First-principles data

crystal  space group  case  functional  remark  result
M-phase (P21/c) HfO2 (111) film with 6 layers of metal ions and vacuum on both sides  -  bare, doped with 1 Si for Hf per 49 Å² cell, dopants in the middle layers  LDA on r2SCAN+rVV10 geometries  not checked against measurements  ΔE_sol (reactant α-cristobalite, product m-HfO2) 1.835 eV per Si; magnitude of the dopant-induced change in the vacuum potential step across the slab 0.26 eV
wurtzite AlN  P63mc  Be–Si complex (BeAl–SiAl), charge +1, spin 1/2, about Cs symmetry, nucleus: N with 4 Al at 1.89 to 1.90 Å, 2.89 Å from the atom with the most spin, mean of 2 alike  r2SCAN on HSE06 geometries  -  ¹⁴N NQCC 0.24 MHz; net spin within the atom's Voronoi cell 0.049 electrons
tetragonal (P42/nmc) HfO2 with Y on 12.5% of the cation sites and charge-compensating vacancies on 3.12% of the O sites, the dopants clustered on neighbouring sites  -  stress-free, Hf28Y4O62 cell  HSE06 on r2SCAN+rVV10 geometries  the same calculation in r2SCAN+rVV10 missed its lab check  energy difference from the polar Pca2_1 phase, E − E(Pca2_1) -1.3 meV per formula unit
non-crystalline In-Ga oxide of metal composition In:Ga = 2:1  -  Ga atom (bonded to 5 O; 3.56 Å from the defect) at an O vacancy holding one H (charge +1; as H on metal; the missing O was bonded to 2 In and 1 Ga; nearest metals In at 1.9 Å, Ga at 2.0 Å, In at 2.5 Å, In at 3.4 Å and In at 3.4 Å)  r2SCAN  not checked against measurements; a learned potential made the glass; without the cell's charged background, about 0.2 eV higher per unit of positive charge; with the core hole its sign may differ  initial-state Ga 1s core-level binding energy shift relative to the Ga average in the defect-free film 0.11 eV; initial-state Ga 1s core-level binding energy shift relative to the same atom in the defect-free structure 0.07 eV
Ta4N3  I4/mmm  Zn atom occupying a N lattice site (ZnN), vacancy-ordered rock-salt structure, the lowest of the inequivalent sites  PBEsol on r2SCAN geometries  not checked against measurements  heat of solution of zinc (references: bulk Zn, N2) 6.66 eV
O* on Rh(111) with 6.0 pre-adsorbed P* per nm²  -  1.01 nm² cell  rev-vdW-DF2  -  nearest-neighbour O_ads–P_surf distance 1.48 Å
IrO2  P42/mnm  vacancy-mediated migration of Ga, on Ir's site, paired with a vacancy of Ir, rich limits set by the pure elements or spontaneous vacancies, ignoring other compounds  PBEsol on r2SCAN geometries  the same calculation in r2SCAN missed its lab check; diffusion in real samples may be far faster  activation energy of diffusion with equilibrium vacancies, Ir-rich 7.75 eV; activation energy of diffusion with equilibrium vacancies, O-rich 5.09 eV
(110) face of Si with one Si–H bond per top-layer atom  -  ordered monolayer of the alkyne C10H18 (Si-H* + R-C≡CH → Si-CH=CHR*, R = octyl), 4.79 molecules per nm², 2 per cell  rev-vdW-DF2  this kind of calculation missed its lab check; such tilts were far too large  average angle between the molecular tails and the surface normal 28.5 deg